With r²SCAN+rVV10, we obtain for LuAcS$_3$ (Cmcm, No. 63) (remark: the crystal is unstable) an energy to give off solid S of 3.54 eV per atom.
Calculations on K$_2$NbVS$_4$ (Pmma, No. 51) with r²SCAN+rVV10 (remark: the crystal is unstable) yield an energy to give off solid S of 0.55 eV per atom.